- MgCdZn$_2$Te$_4$ (010) surface in Cm, 8.8 Å film: LAK E$_{vac}$ − E$_{VBM}$ 5.58 eV
- Ba$_2$SrSn$_3$O$_9$ in P-3m1, substitutional nitrogen on the oxygen site (4-fold site), 1 in 18: BLYP net spin magnetization integrated over the cell 1.032 μ_B, largest local spin magnetic moment μ$_{spin}$ 0.714 μ_B
- Mo (molybdenum) in Im-3m, neutral monovacancy, 32-atom cell: DFT-PBEsol mean outward relaxation of the nearest neighbours around the defect -0.014 angstrom, maximum atomic displacement in the host lattice 0.031 angstrom
- PtPdTe$_2$S$_2$ in Pm, substitutional chlorine on the sulfur site (next to 2 Pd and 1 Pt), 1 in 8: r²SCAN+D3(BJ) (remark: doubtful: the cell's symmetry or starting geometry may have kept it from a lower structure) lattice constant a 4.942 angstrom, unit-cell edge length b 3.814 angstrom, c-axis length 6.655 angstrom, ⟨d$_{NN}$⟩ (dopant site, 3-fold coordination) 2.647 angstrom, change in cell volume per atom 1.823 %
- BaSr2MgGe2O8 in P-3m1, F substituting for O (2-fold site), 1 in 16: DFT (LDA) (remark: doubtful) calculated largest energy gap near the Fermi level 1.957 eV, calculated energy separation between the highest filled and lowest empty states 0.000 eV
- TiIrO$_4$, slab model of the (100) surface, about 10 Å thick ({110} on the underlying tetragonal axes), with Se for the outermost O: DFT-PBEsol average nearest-neighbour interatomic distance 2.016 angstrom, thickness between the outermost atoms 10.48 angstrom, substituent–host NN distance in the slab 2.592 angstrom
- Si$_2$GeSn (11-20) surface in P3m1, 4.1 Å film, hydrogen-capped: DFT-PBE electron affinity (EA) 2.96 eV
- PtAgCu$_2$ in Pmm2: DFT-PBEsol electronic DOS in a window of about ±0.4 eV centered on the Fermi energy 0.411 states/eV per atom